DFT results

compound, case, functional, remark, shortest N–Ti bond length [Å], maximum N–Ti bond length [Å], bond length between surface N and adsorbate Si [Å]
bare TiN(100), "surface N atom (bonded to 5 Ti, and to Si of the adsorbate; 0.2 Å above the adsorbate-free surface's top heavy atom) beside reacted SiH3Cl (split into SiH3 (on N and Ti) and Cl (on Ti)), coverage 0.86 per nm²", r2SCAN+rVV10, other products may be lower, 2.24, 2.28, 1.74